First-principles data

Crystal, Symmetry, Method, Result
CsCl-type plutonium arsenide, -, r²SCAN, ħω_p 1.79 eV; RMS Fermi velocity 2.09 ×10⁵ m/s; ρλ 39.6 ×10⁻¹⁶ Ω m²
Ge2As2O7, P-1, r²SCAN, calculated electronic band gap 4.34 eV
C12H14N2O4SZn, P-1, HSE06, calculated minimum direct band gap 3.34 eV; calculated energy gap including spin-orbit interaction 3.34 eV
hexagonal Sr2CuZn2P3, P6_3/mmc, r²SCAN, mean Bader atomic volume of strontium 18.3 Å³; mean Bader atomic volume of copper 16.6 Å³; mean Bader atomic volume of zinc 14.5 Å³; mean Bader atomic volume of phosphorus 27.4 Å³